Calculated properties

At the DFT (PBEsol) level, Co lattice sites left vacant at random in Co2Si in Pnma, orthorhombic (6.2 per 100 lattice sites, i.e. 9% of the Co sublattice, ferromagnetic initialization) shows a closest Si···Si contact of 2.68 Å, a minimum interatomic distance r_min for Si-Co pairs of 2.19 Å and a closest Co···Co contact of 2.38 Å.

At the DFT (PBEsol) level, structurally amorphous Cr3Si (rapid quench from the liquid, moments initialised ferromagnetically) (remark: from only one cell; a learned potential made the glass) shows a Si–Si distance of closest approach of 2.37 Å, a separation of the closest Si–Cr pair of 2.25 Å and a Cr–Cr distance of closest approach of 2.18 Å.